the gas-phase reaction Hf(SiH3)(OMe)3 → Hf(SiH3)(OMe)2 + OMe by CCSD(T)//PBE0-D3(BJ) (remark: not checked against measurements) → enthalpy of bond dissociation at 298 K 534.1 kJ/mol
gas-phase reaction GaBr3(py) → GaBr3 + pyridine, py: pyridine by CCSD(T)//PBE0-D3(BJ) → enthalpy of bond dissociation at 298 K 140.9 kJ/mol
gas-phase reaction PH2Ph → PH2 + Ph by PBE0-D3(BJ) (remark: not checked against measurements; a structure keeps a stray imaginary mode) → enthalpy of bond dissociation at 298 K 337.0 kJ/mol, entropy of reaction at 298 K and 1 bar 156 J/(mol K)
gas-phase reaction GeHI3 → GeI3 + H by PBE0-D3(BJ) → enthalpy of bond dissociation at 298 K 276.5 kJ/mol, entropy of reaction at 298 K and 1 bar 121 J/(mol K)